When orthorhombic YFeC (Imma, no. 74) is calculated with r2SCAN, the average on-site plus induced spin moment μs per Fe is 1.34 μ_B.
We ran r2SCAN on monoclinic ZrAs₂O₇ (C2/c, no. 15) and found that its mean Bader effective charge QB of Zr is 2.80 e, its mean Bader effective charge QB of As is 2.91 e and its mean Bader effective charge QB of O is -1.23 e.
When orthorhombic Zr₆RuZn₅ (Cmmm, no. 65) is calculated with r2SCAN, the ε″ (interband, 0.5 eV) is 58, the ε″ (interband, 0.75 eV) is 50, the ε″ (interband, 1 eV) is 44, the ε″ (interband, 1.25 eV) is 32, the ε″ (interband, 1.5 eV) is 28 and the ε″ (interband, 2 eV) is 26.
When Ti2IrPdGa2 (P-6m2) is calculated with r2SCAN, the DOS at EF is 0.68 per eV per atom.